DFT results

compound & symmetry & theory & remark & ΔE$_{f}$ [eV per atom] \\
\hline
HfNi$_{6}$Sb & P4/mmm, No. 123 & SevenNet-l3i5 (machine-learned potential) & - & -0.35 \\
HfZr$_{2}$Pt$_{4}$Ge$_{4}$ & Immm, No. 71 & PET-OMat-S (machine-learned potential) & - & -0.76 \\
InGa$_{3}$Al$_{3}$As$_{7}$ & R3m, No. 160 & PET-MAD-S 1.6 (machine-learned potential) & - & -0.49 \\
C36H30S6 & P-1 & DFT (r2SCAN) & doubtful: it includes the strain energy of another functional's geometry & -0.01 \\
PtTi2Se2Te4 & P-6m2 & PET-OMat-S (machine-learned potential) & doubtful: it includes the strain energy of another functional's geometry & -0.39 \\
Sn$_{3}$SSe$_{2}$Te$_{3}$ & P3m1, No. 156 & N12 & doubtful: it includes the strain energy of another functional's geometry & -0.16 \\
Hf$_{4}$N$_{3}$ & R$\bar{3}$m, No. 166 & DFT (PBEsol) & - & -1.73 \\
magnesium metastannate (MgSnO$_{3}$) & Cmcm, No. 63 & DFT (r2SCAN) & - & -2.20 \\
In$_{3}$Al$_{4}$As$_{4}$P$_{3}$ & R3m, No. 160 & SevenNet-0 (machine-learned potential) & - & -0.39 \\
AgCu$_{2}$PS$_{4}$ & I$\bar{4}$2m, No. 121 & DFT (r2SCAN) & - & -0.35 \\
Mn2GeBr6 & C2/m & DFT (r2SCAN) & doubtful: it includes the strain energy of another functional's geometry & -1.14 \\
MnGa$_{2}$ & P4/mmm, No. 123 & DFT-LDA & - & -0.19 \\
LaAgSbF & P4/nmm, No. 129 & DFT (r2SCAN) & - & -2.00 \\
Pt$_{2}$Se$_{3}$ & R$\bar{3}$m, No. 166 & r²SCAN+rVV10 & - & -0.24 \\
La$_{2}$CoAg & R3m, No. 160 & DFT (PBEsol) & - & -0.07 \\
C$_{4}$H$_{10}$F$_{4}$GeS$_{2}$ & P2$_{1}$/c, No. 14 & vdW-DF3-opt1 & doubtful: it includes the strain energy of another functional's geometry & -0.74 \\